Simulation summary

Within r2SCAN+rVV10//rev-vdW-DF2, the elementary step HCl* → Cl* + H* on the Si-terminated Mo<sub>3</sub>Si(110) surface bearing 8.9 pre-adsorbed Cl per nm² (in-plane cell area 1.35 nm²) (remark: the same calculation in rev-vdW-DF2 missed its lab check on clean surfaces' barriers; the layer rearranges into a higher form than its reference, and a lower one may exist) is found to have an activation barrier from the adsorbed reactant of 1.29 eV, a reverse activation barrier from the separately adsorbed products of 1.27 eV and an energy of the transition state relative to the gas-phase reactant of 0.99 eV.

Within optB88-vdW//rev-vdW-DF2, the reaction Ru(C6H6)(chd)* → Ru(cyclo[CCHCHCHCHCH])(chd)* + H* on Ru(10-15) precovered with 5.9 O per nm² (1.69 nm² cell, chd: 1,3-cyclohexadiene) (remark: the same calculation in rev-vdW-DF2 missed its lab check on clean surfaces' barriers; the layer rearranges into a higher form than its reference, and a lower one may exist; an adsorbate's ring lies on the surface, and has nearly left its metal; the search may have missed a lower arrangement of the layer) is found to have an activation barrier from the adsorbed reactant of 0.57 eV.

the reaction Si3H8* → SiH3SiH2SiH2* + H* on Ni/Si-terminated NiSi(111) precovered with 1.9 (Cp) per nm² (1.54 nm² cell) was studied in RPBE//rev-vdW-DF2 (remark: getting through the layer probably has a higher barrier; the reactant is unbound in this method, so this means little), where its activation barrier from the adsorbed reactant equals 0.24 eV.

Within optB88-vdW//rev-vdW-DF2, the surface reaction SiHOC(CF<sub>3</sub>)(CHC(CF<sub>3</sub>)(O))(ads) → hfac(ads) + SiH(ads) on Rh(100) (hfac: hexafluoroacetylacetonate) (remark: the same calculation in rev-vdW-DF2 missed its lab check) is found to have an activation barrier from the adsorbed reactant of 0.28 eV.

dissociation of adsorbed AlCl3F into AlCl3* and F* on Al-terminated ZrAl3(110) (D0₂₃ structure) was studied in r2SCAN+rVV10//rev-vdW-DF2 (remark: the same calculation in rev-vdW-DF2 missed its lab check), where its activation barrier from the adsorbed reactant equals 0.20 eV.

Within r2SCAN+rVV10//rev-vdW-DF2, SiF(CH<sub>3</sub>)<sub>3</sub>* → SiF(CH<sub>3</sub>)<sub>2</sub>* + CH<sub>3</sub>* on Pt(111) (remark: the same calculation in rev-vdW-DF2 missed its lab check) is found to have an activation barrier from the adsorbed reactant of 0.90 eV and an energy of the transition state relative to the gas-phase reactant of 0.29 eV.

Within rev-vdW-DF2, acac formation from Hacac* with H left on the surface (Hacac* → acac* + H*) on Co/Si-terminated CoSi<sub>2</sub>(110) (Hacac: acetylacetone (enol), acac: acetylacetonate) (remark: this method missed its lab check) is found to have an activation barrier from the adsorbed reactant of 0.58 eV and an energy of the transition state relative to the gas-phase reactant of -1.00 eV.

the elementary step SiH<sub>2</sub>I<sub>2</sub>* → SiH<sub>2</sub>I* + I* on the Co/Si-terminated CoSi(100) surface precovered by 1.3 iPr-amd nm⁻² (1.56 nm² cell, iPr-amd: N,N'-diisopropylacetamidinate) was studied in RPBE//rev-vdW-DF2, where its activation barrier from the adsorbed reactant equals 0.59 eV, its reverse activation barrier from the separately adsorbed products equals 1.53 eV and its energy of the transition state relative to the gas-phase reactant equals 0.38 eV.